DFT results

The (110) surface of Ta2W2VC5 (I4/mmm) (8.7 Å film) was studied in HISS (remark: doubtful: it includes the strain energy of another functional's geometry), where its γ_surf equals 1.42 J/m^2.
Within SevenNet-0 (machine-learned potential), the (001) surface of Ti7Mn2 (C2/m) (17.9 Å film) is found to have a γ_surf of 1.76 J/m^2.
A (11-20) slab of Al2La3Mg (P-3m1) (8.0 Å thick layer) was studied in SOGGA (remark: doubtful: it includes the strain energy of another functional's geometry), where its γ_surf equals 1.03 J/m^2.
A (0001) slab of CuCo2Sc4 (R-3m) (7.0 Å thick layer) was studied in HSE06 (remark: doubtful: it includes the strain energy of another functional's geometry), where its γ_surf equals 1.16 J/m^2.